{"compound": "orthorhombic BiRhCa (0 1 0) surface", "space_group": "Pnma", "system": "9.3 Å film", "method": "PET-OMat-S (machine-learned potential)", "surface energy [J/m2]": 0.60}